Computed values

r2SCAN meta-GGA gives a (0001)-oriented trigonal Ni<sub>2</sub>Cu<sub>5</sub>Sn<sub>4</sub>Sb<sub>4</sub> surface (space group P-3m1, no. 164) (slab: large) a S adsorption energy (r2SCAN) of 0.00 eV.
r2SCAN meta-GGA predicts that Pd2PtB (space group Pnma) (slab: large) (remark: −1.38 eV on another face) has a S adsorption energy (r2SCAN) of -0.88 eV.
r2SCAN meta-GGA gives LiNb2O5 (space group Cmcm) a S adsorption energy (r2SCAN) of -2.14 eV.
r2SCAN meta-GGA gives a (10-10)-oriented hexagonal IrB<sub>2</sub> surface (space group P6<sub>3</sub>/mmc, no. 194) (slab: large) a S adsorption energy (r2SCAN) of -1.09 eV.